DFT results

We ran PBEsol on MgAl₂O₄ spinel (No. 227) (+1.6% uniaxial strain along [110]) and found that its theoretical band-gap energy is 5.09 eV.